Computed values

We ran HSE06 on NiZrO3 [R-3, #148] and found that its calculated band gap is 4.7 eV.
We ran MS1 on Ba3Sr5Mg [Imm2, #44] (-0.75% (010) biaxial strain) and found that its calculated band gap is 0.0 eV.
When Co2Al5 [R-3m, #166] (ferromagnetic configuration) is calculated with LDA, the calculated band gap is 0.0 eV.
We ran LDA on Sc9Al3N2 [P-3m1] and found that its calculated band gap is 0.0 eV.
We ran HSE03+SOC on CoAgCu2Al6 [P3m1, #156] and found that its calculated band gap is 0.0 eV.
When Ca3LaPd4 [P4/mmm, #123] is calculated with PBEsol+SOC, the calculated band gap is 0.0 eV.
We ran LDA on MnCo3Pd2Ni2 [P-4m2, #115] and found that its calculated band gap is 0.0 eV.
We ran HSE06 on Cu2In2SnSb [R3m, #160] and found that its calculated band gap is 0.0 eV.